Compound  Case  Functional  Remark  Stable charge state q for EF = EV (Si) [e]  Stable charge state at the Si CBM [e]
Si dangling bond (three Si back bonds) near the interface of Al-doped HfO2/SiO2/Si(001)  0.7 Å beneath the top (001) surface of Si in contact with SiO2, interface 1  HSE  one site in one model; shallow levels aren't counted  1  -1
dangling bond on a Si atom back-bonded to three O atoms near the interface between nitrided SiO2 and Si(001)  5.9 Å deep in a-SiO2, measured from interface 1  HSE  one site in one model; shallow levels aren't counted  1  0.00
V_N near the Si4O5N2/Si(001) interface  d = 2.1 Å from interface 1 into a-Si4O5N2, local coordination 3 × Si  HSE  one site in one model; shallow levels aren't counted; the defect moves or rebonds away from this site; includes a wider rearrangement of the stack  1  -1
Si2N• center near the Si3N4/Si(001) interface  0.4 Å deep in a-Si3N4, measured from interface 1  HSE  one site in one model; shallow levels aren't counted; the defect moves or rebonds away from this site  1  -1